- Ga2 In1 O6 Sc1 (R3), neutral scandium vacancy, supercell of 40 atoms: PBEsol0 calculated maximum gap around the Fermi energy 2.808 eV, calculated E_gap (HOMO-LUMO) 1.413 eV, total spin magnetic moment of the cell 3 μB, maximum site-projected spin moment 0.635 μB
- Ca1 F1 I1 (11-20) surface (P6_3/mmc), 5.5 Å thin film: DFT (LDA) valence band maximum below the vacuum level 5.76 eV
- zinc-blende GeC (F-43m): AM05 average volume per atom 11.9 Å³ per atom
- Ge1 Si1 W1 (Cm), neutral tungsten vacancy (next to 8 Ge and 2 Si), 36-site supercell, all Δμ = 0 relative to the elemental phases: DFT-PBEsol energy of formation 1.78 eV
- Cd3 Ir3 La1 Th2 (Amm2): TPSS (remark: doubtful: it includes the strain energy of another functional's geometry) ΔH_mix relative to ThIrCd (P-62m) and LaIrCd (P-62m) -7.576 meV atom⁻¹
- As1 Br4 Cl1 Mg4 (P-6): PET-OMAD-S+D3(BJ) (machine-learned potential) G_VRH 9.24 GPa, isotropic Young's modulus in the Voigt–Reuss–Hill (VRH) scheme 25.44 GPa, max. Γ phonon freq. (computed cell) 322.8 1/cm, ΔH_mix relative to Mg4AsCl5 (P-62m) and Mg4AsBr5 (P-62m) -5.476 meV atom⁻¹, VRH Poisson's ratio 0.376
- Ir1 Ru1 (10-11) surface (P-3m1), 9.1 Å thin film: DFT-PBE D(E) averaged from about 0.2 eV below to about 0.2 eV above EF 1.255 states/eV per atom
- Ag1 Au1 Co1 Ga1 (P4mm): DFT-PBEsol formation enthalpy -0.02 eV/atom